Simulation summary

formula & symmetry & method & m$_{h}$* (harmonic average over directions) [mₑ] \\
\hline
Ge$_{2}$Lu$_{2}$O$_{5}$ & No. 164 & r²SCAN & 1.597 \\